Simulation summary

Within DFT (r2SCAN), orthorhombic LaInO$_3$ (-1.5% uniaxial deformation along [100]) (remark: without LO-TO splitting) is found to have a maximum zone-center phonon frequency (no LO-TO splitting) of 620 1/cm.